Ir4CuGa3 [I4/mmm], neutral Cu-on-Ga antisite (8-fold site), 32-atom cell / DFT (r2SCAN) / density of states within about 0.4 eV of the Fermi level: 0.485 states/eV per atom
Zr2TeSe3 [Cm] / vdW-DF3-opt2 / density of states within about 0.4 eV of the Fermi level: 0.342 states/eV per atom / energy of mixing from ZrTe2 and ZrSe2 in the C2/m structure: 50.32 meV/atom
Nb3Te [Pm-3n], Li substituting for Nb, 16.7% Li / MVS / density of states within about 0.4 eV of the Fermi level: 0.606 states/eV per atom
tetragonal MoGe2 / HISS / density of states within about 0.4 eV of the Fermi level: 0.078 states/eV per atom
orthorhombic Ta2Nb3Ge [Cmmm, no. 65] / DFT (PBEsol) / density of states within about 0.4 eV of the Fermi level: 0.887 states/eV per atom / energy of mixing from Nb5Ge and Ta5Ge in the Cmmm structure: -3.187 meV/atom
hexagonal Mg3ZnAl3 [P6_3/m, no. 176], substitutional tin impurity at the aluminum site, 1 of 12 replaced / DFT-LDA / density of states within about 0.4 eV of the Fermi level: 0.393 states/eV per atom
fcc Fe, substitutional gold dopant, 1 of 27 replaced / DFT (r2SCAN) / density of states within about 0.4 eV of the Fermi level: 0.866 states/eV per atom / spin polarisation near the Fermi level: -69.23 % / net spin moment of the cell: 74.21 μB / largest spin moment on one atom: 2.963 μB
delta-Pd2Al3 [P-3m1, no. 164], substitutional beryllium impurity at the palladium site, 1 of 18 replaced / r2SCAN+SOC / density of states within about 0.4 eV of the Fermi level: 0.217 states/eV per atom
monoclinic PbSi7C2 [Cm, no. 8] / DFT (PBEsol) (remark: doubtful: it relaxed to a cell whose proportions differ from the given one's by over 8%) / density of states within about 0.4 eV of the Fermi level: 0.103 states/eV per atom
Mo2VSnS8 [P3m1], neutral Mo vacancy (site 1 of 2), 36-atom cell / hybrid DFT (HSE06) / density of states within about 0.4 eV of the Fermi level: 0.072 states/eV per atom / spin polarisation near the Fermi level: 24.42 % / net spin moment of the cell: 3.068 μB / largest spin moment on one atom: 1.167 μB
tetragonal W2RuB2 [P4/mbm, no. 127], neutral vacant boron site, 30 atoms per supercell / DFT (r2SCAN) / density of states within about 0.4 eV of the Fermi level: 0.579 states/eV per atom
tetragonal CrCo3 [P4/mmm, no. 123], neutral vacant cobalt site (next to 8 Co and 4 Cr), 32 atoms per supercell / DFT (PBEsol) / density of states within about 0.4 eV of the Fermi level: 1.379 states/eV per atom / spin polarisation near the Fermi level: -20.00 % / net spin moment of the cell: 24.37 μB / largest spin moment on one atom: 1.590 μB
trigonal Ba2Rh [P-3m1, no. 164], neutral rhodium self-interstitial, 36 atoms per supercell / hybrid DFT (HSE06) (remark: doubtful: the cells may differ in a second way, such as a distortion that only some of them made, so their differences needn't come from the stated change) / density of states within about 0.4 eV of the Fermi level: 0.539 states/eV per atom
tetragonal TiAgZnIn [P4mm, no. 99] / mBEEF / density of states within about 0.4 eV of the Fermi level: 0.542 states/eV per atom
ZrTiSe4 [P2/m], Ta substituting for Zr, 1 in 4 / rVV10 / density of states within about 0.4 eV of the Fermi level: 0.416 states/eV per atom
In3Se4, substitutional lead impurity at the indium site (6-fold site) in a sheet, 1 of 12 replaced / r2SCAN+rVV10 / density of states within about 0.4 eV of the Fermi level: 0.177 states/eV per atom